Simulation summary

B₂C₅Pr₅ (P4/ncc) by DFT (r2SCAN) → bulk modulus 97 GPa